| crystal | method | density of states within about 0.2 eV of the Fermi level [states/eV per atom] |
|---|---|---|
| MnP-type NiSi | WC | 0.288 |